* Ga₂TeSe (P3m1), ordered P3m1 structure with 33% unlike-atom pairs: r2SCAN+D3(BJ) volume 27.4 Å^3/atom
* NiAgCuAl₅ intermetallic (P3m1): MACE-MPA-0 (machine-learned potential) C11 142.7 GPa, C12 93.87 GPa, C13 56.98 GPa, C33 124.3 GPa, C44 20.77 GPa
* TiGeO₄ (I4̄m2): DFT (PBEsol) calculated band gap 2.48 eV
* Li₄H₁₆As₃PC₄O₁₂ (P1): HSE06+D3(BJ) (remark: doubtful: the cell isn't fully relaxed) average electron effective mass 0.57 m0